Task: estimate the WC result for the (001) surface of Ca2BN2F in Pnma, no. 62 (14.9 Å thick film).
Answer: ionization energy 4.37 eV

Task: estimate the HSE06 result for the (11-20) surface of IrRh2CoAl4 intermetallic in R-3m, no. 166 (4.2 Å thick film) (remark: doubtful: it includes the strain energy of another functional's geometry).
Answer: surface energy per unit area 2.00 J m-2

Q: What does r2SCAN give for Sc2Ru3Al in Cmmm?
A: The formation energy is -0.61 eV per atom.

Task: estimate the LDA result for Hf4RhCu intermetallic in P4/mmm, no. 123.
Answer: density of states N(E) averaged over approximately E_F ± 0.4 eV 0.714 states/eV per atom

Q: What does LDA give for a neutral chlorine monovacancy (V_Cl) in In2CuSe3Cl in P1, no. 1 (35-atom supercell) (remark: doubtful: the moment doesn't fit the electron count, so bands are partly filled on this k-mesh)?
A: The total magnetic moment per cell is 0.879 μ_B and the largest atomic spin magnetic moment is 0.131 μ_B.

Q: What does r²SCAN+SOC give for a neutral silicon monovacancy (V_Si) (site 5 of 6) in tin silicide (SnSi6) in C2/m, no. 12 (42-atom supercell)?
A: The theoretical energy gap between occupied and unoccupied states is 0.000 eV.

Q: What does r²SCAN+D3(BJ) give for H substituting for O in Ca4AsBiO in I4mm (1 in 5)?
A: The total magnetic moment per cell is 1 μ_B and the largest atomic spin magnetic moment is 0.090 μ_B.

Q: What does v2-sregTM give for a neutral niobium-on-titanium antisite defect (Nb_Ti) in niobium titanium molybdenum carbide (Nb2TiMoC4) in I-4m2, no. 119 (32-atom supercell)?
A: The density of states N(E) averaged over approximately E_F ± 0.4 eV is 0.402 states/eV per atom.